Simulation summary

With rev-vdW-DF2, we obtain for Mo3WO12 [Pm] (biaxial ε∥ = +0.75%, (001) plane) a maximum distance from W to its first-shell neighbors of 2.101 Å and a strain perpendicular to the (001) plane of -1.153 %. With r2SCAN meta-GGA, we obtain for Ni2PdRuGe4 [Pm] (biaxial ε∥ = -2.25%, (001) plane) an average volume per atom of 14.1 Å3/atom. Calculations on Sn3S2Se4 [R3] with PBE+D3(BJ) (remark: doubtful) yield a relative permittivity εr (electronic contribution, averaged over directions) of 11.22 and a mean long-wavelength refractive index of 3.349. With DFT (PBE), we obtain for Ba2MnSnO6 [P-3m1] (+1% uniaxial strain along [0001]) a largest local magnetic moment (spin contribution) of 2.768 μ_B, an E_strained − E_unstrained of 0.879 meV/atom and a σ (uniaxial, tension positive) of 2.017 GPa. With DFT-LDA, we obtain for BiSbS3 [R3m] (at a pressure of 8 GPa) a DOS within ~0.2 eV of EF of 0.215 states/eV per atom. Calculations on a freestanding sheet of ReSSe with WC yield a DOS within ~0.2 eV of EF of 0.299 states/eV per atom. Calculations on Al4TeSeS2 [P3m1] with PET-MAD-S 1.6+D3(BJ) (machine-learned potential) yield a bulk modulus of 31 GPa. With rigid-ion Morse (force field), we obtain for ZnMgO2 [P3m1] (biaxial ε∥ = +1%, (0001) plane) an E_strained − E_unstrained of 1.022 meV/atom and a mean in-plane normal stress in the tension-positive convention of 1.340 GPa.